Simulation summary

At the r2SCAN level, the Zr2TiAg(101) surface (space group P4/mmm, #123) (top layer half a plane of Ti, then Zr) shows a work function φ of 3.61 eV.